DFT results

According to PET-OMat-S (machine-learned potential), GaNaAs (No. 12) (-3% equibiaxial strain in (001)) has an atomic volume of 23.3 Å³ per atom.